DFT results

With DFT (r2SCAN), we obtain for PrSF [P4/nmm] (at 300 K) a median MFP of heat-carrying phonons of 26 nm, a median heat-carrier speed of 2.8 km/s and a median lifetime of heat-carrying phonons of 8.5 ps.

Calculations on ZnGa4As4S [R3m] (at 300 K) with DFT (r2SCAN) yield a median MFP of heat-carrying phonons of 190 nm, a median heat-carrier speed of 2.6 km/s and a median lifetime of heat-carrying phonons of 75 ps.

With r2SCAN+rVV10, we obtain for Ba2SiTe2S2 [No. 11] (temperature: 300 K) a median MFP of heat-carrying phonons of 23 nm, a median heat-carrier speed of 1.7 km/s and a median lifetime of heat-carrying phonons of 12 ps.

Calculations on Rb2Pd3S4 [Fmmm] (at 600 K) with DFT (r2SCAN) yield a median MFP of heat-carrying phonons of 3.8 nm, a median heat-carrier speed of 1.7 km/s and a median lifetime of heat-carrying phonons of 2.3 ps.